First-principles data

formula, symmetry, system, theory, DOS near EF (about ±0.2 eV) [states/eV per atom], spin polarisation near the Fermi level [%], maximum spin magnetic moment on a single atom [Bohr magnetons]
CrPt3Se8, No. 10, "nanosheet, 1L nanosheet", DFT (LDA), 0.514, 50.00, 2.490